DFT results

compound	space group	observed	theory	remark	E_f [eV per atom]
rhombohedral CuPbF6	R-3	-	DFT-LDA	doubtful: it includes the strain energy of another functional's geometry	-1.85
trigonal Ti3NbGa2N2	P3m1	-	SG4	-	-1.21
cubic Co5Al3	Im-3m	-	r2SCAN+rVV10	-	-0.40
orthorhombic Nb3Ru	Immm	-	optB86b-vdW	-	-0.20
chalcopyrite ZnSiP2	I-42d	formation enthalpy -123.9 kJ/mol, or -0.321 eV/atom	PET-MAD-S 1.6+D3(BJ) (machine-learned potential)	-	-0.41
rhombohedral BaPdInGa	R3m	-	DFT-LDA	doubtful: it includes the strain energy of another functional's geometry	-0.54
tetragonal CdZn3O4	P-4m2	-	MACE-MPA-0 (machine-learned potential)	-	-1.45
orthorhombic InGa3Sb2As2	Amm2	-	DFT (PBEsol)	-	-0.15